Relaxed structures from a DFT study of these cases:
- Ag on W's site in WSi2 (I4/mmm)
- Ag on Si's site in WSi2 (I4/mmm)
- interstitial Ag in WSi2 (I4/mmm)
- dissolved Ag in WSi2 (I4/mmm)
- Ag migration by the interstitial mechanism in WSi2 (I4/mmm)
- Ag migration by the vacancy mechanism in WSi2 (I4/mmm)

They can include metastable forms and reference structures, such as a clean host or a free molecule. Learned potentials proposed many of the starting structures, and made any amorphous part.

The perfect supercell (128 Si and 64 W atoms), relaxed in r2SCAN:
192
Lattice="0 12.8464 -7.8038 0 12.8464 7.8038 12.8464 0 7.8038" pbc="T T T"
Si 3.209 12.848 -5.192
W 1.604 8.031 -3.903
W 1.604 11.243 -3.903
W 4.815 11.243 -3.903
W 1.604 14.454 -3.903
Si 3.209 9.637 -2.614
Si 3.209 12.849 -2.614
Si 6.421 12.849 -2.614
Si 3.209 16.06 -2.614
Si 1.604 4.82 -1.29
Si 1.604 8.031 -1.29
Si 4.815 8.031 -1.29
Si 1.604 11.243 -1.29
Si 4.815 11.243 -1.29
Si 8.027 11.243 -1.29
Si 1.604 14.454 -1.29
Si 4.815 14.454 -1.29
Si 8.027 14.454 -1.29
Si 1.603 17.666 -1.29
Si 4.815 17.666 -1.29
Si 1.604 20.878 -1.29
W 3.209 3.214 -0.001
W 3.209 6.425 -0.001
W 6.421 6.425 -0.001
W 3.209 9.637 -0.001
W 6.421 9.637 -0.001
W 9.633 9.637 -0.001
W 3.209 12.849 -0.001
W 6.421 12.849 -0.001
W 9.633 12.849 -0.001
W 3.209 16.06 -0.001
W 6.421 16.06 -0.001
W 3.209 19.272 -0.001
Si 1.604 1.608 1.288
Si 1.604 4.82 1.288
Si 4.815 4.819 1.288
Si 1.604 8.031 1.288
Si 4.815 8.031 1.288
Si 8.027 8.031 1.288
Si 1.604 11.243 1.288
Si 4.815 11.243 1.288
Si 8.027 11.243 1.288
Si 11.238 11.243 1.288
Si 1.604 14.454 1.288
Si 4.815 14.454 1.288
Si 8.027 14.454 1.288
Si 11.239 14.454 1.288
Si 1.604 17.666 1.288
Si 4.815 17.666 1.288
Si 8.027 17.666 1.288
Si 1.604 20.878 1.288
Si 4.815 20.878 1.288
Si 1.604 24.089 1.288
Si 3.209 3.214 2.612
Si 6.421 3.214 2.612
Si 3.209 6.425 2.612
Si 6.421 6.425 2.612
Si 9.633 6.425 2.612
Si 3.209 9.637 2.612
Si 6.421 9.637 2.612
Si 9.633 9.637 2.612
Si 12.844 9.637 2.612
Si 3.209 12.849 2.612
Si 6.421 12.849 2.612
Si 9.633 12.849 2.612
Si 12.844 12.848 2.612
Si 3.209 16.06 2.612
Si 6.421 16.06 2.612
Si 9.633 16.06 2.612
Si 12.844 16.06 2.612
Si 3.209 19.272 2.612
Si 6.421 19.272 2.612
Si 9.633 19.272 2.612
Si 3.209 22.483 2.612
Si 6.421 22.483 2.612
W 4.815 1.608 3.901
W 8.027 1.608 3.901
W 1.604 4.82 3.901
W 4.815 4.82 3.901
W 8.027 4.82 3.901
W 11.238 4.82 3.901
W 1.604 8.031 3.901
W 4.815 8.031 3.901
W 8.027 8.031 3.901
W 11.238 8.031 3.901
W 1.604 11.243 3.901
W 4.815 11.243 3.901
W 8.027 11.243 3.901
W 11.238 11.243 3.901
W 1.604 14.454 3.901
W 4.815 14.454 3.901
W 8.027 14.454 3.901
W 11.238 14.454 3.901
W 1.604 17.666 3.901
W 4.815 17.666 3.901
W 8.027 17.666 3.901
W 11.238 17.666 3.901
W 4.815 20.878 3.901
W 8.027 20.878 3.901
Si 6.421 3.214 5.19
Si 9.633 3.214 5.19
Si 3.209 6.425 5.19
Si 6.421 6.425 5.19
Si 9.633 6.425 5.19
Si 12.844 6.425 5.19
Si 3.209 9.637 5.19
Si 6.421 9.637 5.19
Si 9.633 9.637 5.19
Si 12.844 9.637 5.19
Si 3.209 12.849 5.19
Si 6.421 12.849 5.19
Si 9.633 12.849 5.19
Si 12.844 12.849 5.19
Si 3.209 16.06 5.19
Si 6.421 16.06 5.19
Si 9.633 16.06 5.19
Si 12.844 16.06 5.19
Si 3.209 19.272 5.19
Si 6.421 19.272 5.19
Si 9.633 19.272 5.19
Si 12.844 19.272 5.19
Si 6.421 22.483 5.19
Si 9.633 22.483 5.19
Si 11.238 1.608 6.514
Si 8.027 4.819 6.514
Si 11.238 4.819 6.514
Si 4.815 8.031 6.514
Si 8.027 8.031 6.514
Si 11.238 8.031 6.514
Si 1.604 11.243 6.514
Si 4.815 11.243 6.514
Si 8.027 11.243 6.514
Si 11.238 11.243 6.514
Si 1.604 14.454 6.514
Si 4.815 14.454 6.514
Si 8.027 14.454 6.514
Si 11.238 14.454 6.514
Si 4.815 17.666 6.514
Si 8.027 17.666 6.514
Si 11.238 17.666 6.514
Si 8.027 20.878 6.514
Si 11.238 20.878 6.514
Si 11.238 24.089 6.514
W 12.844 0.002 7.803
W 9.633 3.214 7.803
W 12.844 3.214 7.803
W 6.421 6.425 7.803
W 9.633 6.425 7.803
W 12.844 6.425 7.803
W 3.209 9.637 7.803
W 6.421 9.637 7.803
W 9.633 9.637 7.803
W 12.844 9.637 7.803
W 3.209 12.848 7.803
W 6.421 12.849 7.803
W 9.633 12.849 7.803
W 12.844 12.848 7.803
W 6.421 16.06 7.803
W 9.633 16.06 7.803
W 12.844 16.06 7.803
W 9.633 19.272 7.803
W 12.844 19.272 7.803
W 12.844 22.483 7.803
Si 11.239 4.82 9.092
Si 8.027 8.031 9.092
Si 11.239 8.031 9.092
Si 4.815 11.243 9.092
Si 8.027 11.243 9.092
Si 11.239 11.243 9.092
Si 4.815 14.454 9.092
Si 8.027 14.454 9.092
Si 11.239 14.454 9.092
Si 8.027 17.666 9.092
Si 11.238 17.666 9.092
Si 11.238 20.878 9.092
Si 12.844 6.425 10.416
Si 9.633 9.637 10.416
Si 12.844 9.637 10.416
Si 6.421 12.849 10.416
Si 9.633 12.849 10.416
Si 12.844 12.849 10.416
Si 9.633 16.06 10.416
Si 12.844 16.06 10.416
Si 12.844 19.272 10.416
W 11.238 8.031 11.705
W 8.027 11.243 11.705
W 11.238 11.243 11.705
W 11.238 14.454 11.705
Si 12.844 9.637 12.994
Si 9.633 12.849 12.994
Si 12.844 12.849 12.994
Si 12.844 16.06 12.994
